DFT results

r2SCAN+rVV10 run on initially bare amorphous HfO2, after adsorbing 2.5 HCl per nm², 1.20 nm² cell (remark: a rebuilt layer, which a real surface needn't reach; one patch of a glass that a learned potential made) finished: mean net atomic charge (Bader) of added H with 1 O neighbors = 0.61 e, d_H-O (avg.), added H bound to 1 O = 0.968 Å
r2SCAN+rVV10 run on hydroxylated anatase-phase TiO₂(001), 4.7 terminal OH per nm², after adsorbing 1.6 HCl per nm², surface area of 1.28 nm² per cell finished: mean net atomic charge (Bader) of added Cl with 1 Ti neighbors = -0.68 e, d_Cl-Ti (avg.), added Cl bound to 1 Ti = 2.419 Å